Computed values

| compound | symmetry | system | method | remark | result |
|---|---|---|---|---|---|
| Si | Fd-3m | interstitial Pd at the 90° Shockley partial, Burgers vector 1/6⟨112⟩, line along ⟨110⟩, glide plane (111), core structure: glide set, with the single-period reconstruction, one defect per 15.4 Å of line | dielectric-dependent r²SCAN hybrid on r²SCAN geometries | the same calculation in r2SCAN missed its lab check; the clean core has a lower form, which was corrected for | binding energy to the dislocation (positive if they attract, charge 0) 0.86 eV |
| wurtzite zinc oxide | P6₃mc, No. 186 | lithium–silicon defect pair (LiZn–SiZn), charge +1, Cs symmetry, local vibrational mode: the 8th highest of 8 found about its light atoms, in a phonon gap | r²SCAN | its lab check passed, but had no case like this; further local modes may be missing | harmonic wavenumber 289 cm-1; harmonic wavenumber (³⁰Si in place of ²⁸Si at the defect's Si) 289 cm-1; harmonic wavenumber (⁶Li in place of ⁷Li at the defect's Li) 291 cm-1 |
| HfZrO4 | Pc | Ga on Hf's site next to a vacancy of O, on the O site with 2 Hf + 1 Zr neighbours at a mean 2.11 Å, net spin 0 μB at charge +1 and 1 μB at charge 0, in a metastable form at charge +1 | HSE06 | one charge is never the lowest (negative U) | transition level above valence band (+1/0) 4.11 eV; transition level below conduction band (+1/0) 1.51 eV |
| the reaction Cu(CH3C(O)CHC(CH2)O)* → Cu* + CH3C(O)CHC(CH2)O* on Al/Cu-terminated η2-CuAl(001) (axes b < c < a) | - | - | rev-vdW-DF2 | - | Cu-O distance in the transition state (breaking bond) 3.33 Å; magnitude of the transition state's imaginary frequency (rigid slab) 40 cm-1; net Bader charge on the adsorbate in the transition state -2.06 e; zero-point correction to the forward barrier 0.00 eV |
| hydroxylated monoclinic HfO2(-111), with 2.3 terminal OH and 2.3 bridging OH per nm² | - | band of the antisymmetric Si-C stretch of CH3 bonded to Si (mixed with the rock of CH3 bonded to Si; 2 modes per cell) at the reacting site after the step O-H* + SiMe3Cl → O-SiMe3* + HCl, 1.3 nm² cell | r²SCAN+rVV10 | such values missed their lab check in r2SCAN+rVV10; the product may have lower forms | harmonic wavenumber (intensity-weighted mean) 680 cm-1; harmonic wavenumber with D in place of H 554 cm-1 |
| bixbyite In2O3 | Ia-3 | Al on In's site, charge 0, S6 symmetry | HSE06 at r²SCAN's lattice | - | mean distance from Al to 6 O neighbours (for the defect's Al) 1.991 Å |
| rhombohedral ZnInGaO₄ (indium gallium zinc oxide) | R3m, No. 160 | sodium substitutional on zinc (NaZn), ordered host, 1×10²⁰ defects per cm³ in charge state -1, at 300 K, within the RTA, excluding free-carrier scattering | PBEsol (partly with r²SCAN force constants) + T-matrix and Boltzmann transport | the same calculation in r2SCAN missed its lab check on dopants that give free carriers; the defect's scattering is probably a little low; the change in the bonds probably reaches beyond the atoms calculated; the real, disordered material conducts heat much less well | phonon mean free path (below which 50% of the heat is carried) 190 nm |
| β-phase Si₃N₄(0001) at coverages of 6.0 NH₂ nm⁻² and 6.0 NH nm⁻² | - | reaction N-Ta(NH2)2(NMe2)2* + NH3 → N-Ta(NH2)3(NMe2)* + HNMe2 (co-reactant's ligand exchange; following N-H* + Ta(NMe2)5 → N-Ta(NMe2)4* + HNMe2 and then N-Ta(NMe2)4* + NH3 → N-Ta(NH2)(NMe2)3* + HNMe2 and then N-Ta(NH2)(NMe2)3* + NH3 → N-Ta(NH2)2(NMe2)2* + HNMe2; the grafted Ta is bonded to one NH of the surface), calculated in a cell of 1.50 square nanometers | HSE06-D3(BJ)//r²SCAN+rVV10 | - | lowest unoccupied level of the slab (after the step, with any gaseous product gone, relative to vacuum) -0.86 eV |
| rock-salt magnesium oxide | - | nitrogen–vacancy defect pair (NO–VMg), charge +1, Cs symmetry, local vibrational mode: the only one, mainly a stretch of O-N | PBEsol at r²SCAN's lattice | its lab check passed, but had no case like this | harmonic wavenumber 1147 cm-1 |
| Mo(PF₃)₆ adsorbed on Si-terminated tetragonal MoSi₂(112) precovered with 1.2 N(CH₃)₂ per nm² | - | 1.65 nm² of surface per periodic cell | rev-vdW-DF2 | this method missed its lab check on clean surfaces | adsorption energy (negative if bound) -0.60 eV; change in adsorption energy from the clean surface (positive if weaker) -0.08 eV |
| substitutional N on an O site near the amorphous HfO₂/amorphous In₃GaZn₂O₈ interface | - | mixed In/Zn coordination (3 In, 1 Zn), 2.6 Å inside a-In₃GaZn₂O₈ from interface 1 | HSE06 | one site in one model; its depth differs with its charge | net spin moment (charge state +4) 1 μB; length of the N atom's shortest bond, to O (charge state +4) 1.286 Å; intrinsic atomic orbital (IAO) charge of the N atom (charge state +4) 0.11 e; largest Hirshfeld spin of one atom, on N (charge state +4) 0.51 μB |
| gaseous MoF5(SH) | - | name: pentafluoro(sulfanyl)molybdenum | ωB97M-V//ωB97X-D3(BJ) | not checked against measurements; unsure, as CCSD(T) disagrees | adiabatic ionization energy (the cation is rearranged) 9.70 eV |
| wurtzite aluminum nitride | P6₃mc, No. 186 | magnesium–vacancy defect pair (MgAl–VN), charge +1, spin 1/2, about Cs symmetry, nucleus: Al with 4 N at 1.84 to 1.90 Å, 3.16 Å from the atom with the most spin | HSE06 | the isotropic part lacks core polarization | isotropic ²⁷Al hyperfine coupling a 6.05 MHz; axial ²⁷Al hyperfine coupling b (A∥ = a + 2b) 0.36 MHz |
| an extra Ga atom in amorphous Ir45Ta55 | - | relaxed from the largest voids, mean over sites | RPBE on r²SCAN geometries | not checked against measurements; a learned potential made the glass | solution energy (against bulk Ga) -0.12 eV; solution energy at the easiest hop's saddle (against bulk Ga) 1.24 eV |
| alpha-alumina | R-3c, No. 167 | hafnium–hydrogen defect pair (Hf_Al–Hᵢ), M_tot = 0 μ_B at q = +2, M_tot = 1 μ_B at q = +1, metastable state at q = +2 | r²SCAN | one charge is never the lowest (negative U); the pair isn't bound at some charges; such energies were too low in their lab check | vertical emission energy if radiative (electron capture at charge +2) 0.76 eV; vertical photoionization energy (hole release from charge +2) 6.39 eV |
| tetragonal strontium titanate | I4/mcm, No. 140 | chromium substitutional on titanium (CrTi), charge +1, spin 1/2, about C1 symmetry, nucleus: O with 1 Cr at 1.76 Å, 1 Ti at 2.26 Å and 3 Sr at 2.60 to 2.80 Å, 1.76 Å from the atom with the most spin | r²SCAN on HSE06 geometries | some of the distortion may be the host's own | quadrupole coupling eQVzz/h of ¹⁷O -2.55 MHz; net spin on the atom (in its Voronoi cell) -0.074 electrons |